According to r²SCAN, calcium ferrite-type Al2CaO4 in Pnma, #62 has a phonon frequency ω of the strongest Raman-active mode with ω > 50 cm⁻¹ of 541 cm⁻¹, a Raman efficiency of the most intense line above 50 cm⁻¹ of 5.3 10⁻⁹ per cm and steradian, a Raman efficiency summed over all non-longitudinal modes above 50 cm⁻¹ of 28.9 10⁻⁹ per cm and steradian, a fraction of the total integrated Raman intensity in the strongest peak of 18 % and a highest Γ-point phonon frequency without LO–TO splitting of 794 cm⁻¹. At the r2SCAN+rVV10 level, SmCsGeSe4 in P212121, #19 shows a phonon frequency ω of the strongest Raman-active mode with ω > 50 cm⁻¹ of 217 cm⁻¹, a Raman efficiency of the most intense line above 50 cm⁻¹ of 2502.4 10⁻⁹ per cm and steradian, a Raman efficiency summed over all non-longitudinal modes above 50 cm⁻¹ of 5273.6 10⁻⁹ per cm and steradian, a fraction of the total integrated Raman intensity in the strongest peak of 47 % and a highest Γ-point phonon frequency without LO–TO splitting of 306 cm⁻¹.